Simulation summary

GGA-PBEsol run on tetragonal MnCoPd3Ni3 in P4mm, no. 99 finished: mean density of states in a window of roughly ±0.4 eV centred on EF = 1.171 states/eV per atom, spin polarization around the Fermi energy = -46.66 %, highest spin moment of any atom = 3.479 Bohr magnetons
r2SCAN+SOC run on orthorhombic SrPdIn4 in Cmcm, no. 63 finished: mean density of states in a window of roughly ±0.4 eV centred on EF = 0.366 states/eV per atom